Nb3Rh (Pm-3n), Sb dopant on a Rh site (Sb_Rh), substituted fraction x = 1/8; HSE; electronic DOS in a window of about ±0.4 eV centered on the Fermi energy: 0.589 states/eV per atom